titanium molybdenum sulfide (TiMoS4) in P-6m2, no. 187, point defect Mo_Ti×, 24-atom cell, from the pure elements; rev-vdW-DF2; formation energy 1.47 eV